NaDySeS in R3m, No. 160 by r2SCAN -> atomic volume 24 A^3/atom
NbRh6Ir2 in C2/m, No. 12 by r2SCAN -> atomic volume 14 A^3/atom
RbTl(CO3)2 in C2/c, No. 15 by r2SCAN -> atomic volume 14 A^3/atom
Ca2ScPd9 in P4/mmm, No. 123 by r2SCAN -> atomic volume 17 A^3/atom
Sr2CeTi2O7 in I4/mmm, No. 139 by r2SCAN+U -> atomic volume 13 A^3/atom
LiLa2CuO2Te2 in P-4m2, No. 115 by r2SCAN -> atomic volume 21 A^3/atom
CsCuBr2Cl in I4/mmm, No. 139 by r2SCAN+rVV10 -> atomic volume 28 A^3/atom
FeNi2Ir in Pmmn, No. 59 by r2SCAN -> atomic volume 12 A^3/atom